Calculated properties

Compound	Symmetry	Case	Theory	Mean density of states in a window of roughly ±0.4 eV centred on E_F [states/eV per atom]
Cr3NbC4	C2/m, No. 12	spin polarization neglected	rev-vdW-DF2	0.910
Hf4ZrTa5Si6	P3	+3.6% biaxial strain in the (0001) plane, other dimensions held	DFT (PBE)	0.637